DFT results

compound, symmetry, case, theory, density of states within about 0.4 eV of the Fermi energy [states/eV per atom]
orthorhombic copper germanium sulfide, Imm2, "Pb_Cu defect, 1 in 10", DFT-PBEsol, 0.180